Calculated properties

Bi2PbO4Cl in P4/mmm
functional: HSE06+D3
cell volume per atom: 16.5 Å3/atom

MnTi3N4 in I4/mmm
functional: DFT-r2SCAN
cell volume per atom: 9.4 Å3/atom

SnCrCs2Cl6 in I4/mmm
functional: r2SCAN+U+rVV10
cell volume per atom: 29.4 Å3/atom

Ni6MnGeTe in Amm2
functional: r2SCAN+rVV10
cell volume per atom: 13.3 Å3/atom